Calculated properties

At the rev-vdW-DF2 level, the reaction Ti(N(CH3)2)3Cp(g) + 2 Al(CH3)2Cl(g) + 15/2 H2(g) → TiAl(s) + Al(CH3)Cl2(g) + 3 HCN(g) + 11 CH4(g) (remark: this method missed its lab check, putting depositions too far uphill) shows an electronic reaction energy of -2.38 eV, a reaction free energy with each gas at 1 bar (200 °C) of -5.07 eV, a reaction free energy with each gas at 1 bar (300 °C) of -5.76 eV and a reaction free energy with each gas at 1 bar (400 °C) of -6.40 eV.
At the optB88-vdW//rev-vdW-DF2 level, the reaction Ti(CH3)Cl3(g) + 21/2 SiH2Cl2(g) → TiSi2(s) + SiCl3CH3(g) + 6 SiHCl3(g) + 3/2 SiCl2(g) + 15/2 H2(g) (remark: this method missed its lab check, putting depositions too far uphill) shows an electronic reaction energy of 0.95 eV, a reaction free energy with each gas at 1 bar (200 °C) of -1.22 eV, a reaction free energy with each gas at 1 bar (300 °C) of -1.60 eV and a reaction free energy with each gas at 1 bar (400 °C) of -2.00 eV.
According to rev-vdW-DF2, the reaction Pt(PF3)4(g) + SiH3CH3(g) → PtSi(s) + 4 PF3(g) + H2(g) + CH4(g) (remark: this method missed its lab check, putting depositions too far uphill) has an electronic reaction energy of -0.09 eV, a reaction free energy with each gas at 1 bar (200 °C) of -3.06 eV, a reaction free energy with each gas at 1 bar (300 °C) of -3.62 eV and a reaction free energy with each gas at 1 bar (400 °C) of -4.18 eV.
According to rev-vdW-DF2, Ir(s) growth from the gas-phase reactants IrH(PF3)4 + 2 O2 with 4 POF3 and 1/2 H2 as gaseous by-products (remark: this method missed its lab check, putting depositions too far uphill) has an electronic reaction energy of -9.08 eV, a reaction free energy with each gas at 1 bar (200 °C) of -9.91 eV, a reaction free energy with each gas at 1 bar (300 °C) of -10.07 eV and a reaction free energy with each gas at 1 bar (400 °C) of -10.22 eV.
According to RPBE//rev-vdW-DF2, the reaction MoH2Cp2(g) + 4 CH3CH2OH(g) → Mo(s) + 4 CH3CHO(g) + 5 C2H4(g) (remark: this method missed its lab check, putting depositions too far uphill) has an electronic reaction energy of 2.10 eV, a reaction free energy with each gas at 1 bar (200 °C) of -1.74 eV, a reaction free energy with each gas at 1 bar (300 °C) of -2.45 eV and a reaction free energy with each gas at 1 bar (400 °C) of -3.16 eV.
At the rev-vdW-DF2 level, the reaction 8/3 MoSi2(s) + Mo(C6H6)2(g) → 11/3 MoC(s) + 16/3 SiC(s) + 3 CH4(g) (remark: this method missed its lab check, putting depositions too far uphill) shows an electronic reaction energy of -5.95 eV, a reaction free energy with each gas at 1 bar (200 °C) of -7.26 eV, a reaction free energy with each gas at 1 bar (300 °C) of -7.45 eV and a reaction free energy with each gas at 1 bar (400 °C) of -7.65 eV.
At the RPBE//rev-vdW-DF2 level, the reaction 7/12 NbSi2(s) + SiH3N(CH3)2(g) → 1/4 Si3N4(s) + 7/12 NbC(s) + 17/12 SiC(s) + 9/2 H2(g) (remark: not checked against measurements) shows an electronic reaction energy of -0.48 eV, a reaction free energy with each gas at 1 bar (200 °C) of -2.78 eV, a reaction free energy with each gas at 1 bar (300 °C) of -3.11 eV and a reaction free energy with each gas at 1 bar (400 °C) of -3.45 eV.
At the optB88-vdW//rev-vdW-DF2 level, the reaction NiCl2(g) + 15/4 SiH3Cl(g) → NiSi2(s) + 1/2 SiCl4(g) + 5/4 SiHCl3(g) + 5 H2(g) (remark: this method missed its lab check, putting depositions too far uphill) shows an electronic reaction energy of -4.19 eV, a reaction free energy with each gas at 1 bar (200 °C) of -4.81 eV, a reaction free energy with each gas at 1 bar (300 °C) of -4.91 eV and a reaction free energy with each gas at 1 bar (400 °C) of -5.02 eV.
According to rev-vdW-DF2, the reaction Ru(MeCp)2(g) + 24 O3(g) → Ru(s) + 12 CO2(g) + 7 H2(g) + 24 O2(g) (remark: this method missed its lab check, putting depositions too far uphill) has an electronic reaction energy of -78.78 eV, a reaction free energy with each gas at 1 bar (200 °C) of -91.27 eV, a reaction free energy with each gas at 1 bar (300 °C) of -93.72 eV and a reaction free energy with each gas at 1 bar (400 °C) of -96.13 eV.
According to optB88-vdW//rev-vdW-DF2, the reaction 55 TiAl(s) + Ti(N(CH3)2)3Cp(g) → 55/2 TiAl2(s) + 3 Ti2N(s) + 23/2 TiH2(s) + 11 TiC(s) (remark: this method missed its lab check, putting depositions too far uphill) has an electronic reaction energy of -38.29 eV, a reaction free energy with each gas at 1 bar (200 °C) of -36.76 eV, a reaction free energy with each gas at 1 bar (300 °C) of -36.03 eV and a reaction free energy with each gas at 1 bar (400 °C) of -35.34 eV.
According to r2SCAN+rVV10//rev-vdW-DF2, the reaction PtSi(s) + Pt(CH2CHCH2)2(g) → Pt2Si(s) + 7/2 C(s) + 5/2 CH4(g) (remark: this method missed its lab check, putting depositions too far uphill) has an electronic reaction energy of -5.20 eV, a reaction free energy with each gas at 1 bar (200 °C) of -5.99 eV, a reaction free energy with each gas at 1 bar (300 °C) of -6.15 eV and a reaction free energy with each gas at 1 bar (400 °C) of -6.29 eV.
According to RPBE//rev-vdW-DF2, the reaction RuH2(PF3)4(g) + SiCl4(g) + H2(g) → RuSi(s) + 4 PF3(g) + 4 HCl(g) (remark: this method missed its lab check, putting depositions too far uphill) has an electronic reaction energy of 3.20 eV, a reaction free energy with each gas at 1 bar (200 °C) of -0.76 eV, a reaction free energy with each gas at 1 bar (300 °C) of -1.53 eV and a reaction free energy with each gas at 1 bar (400 °C) of -2.28 eV.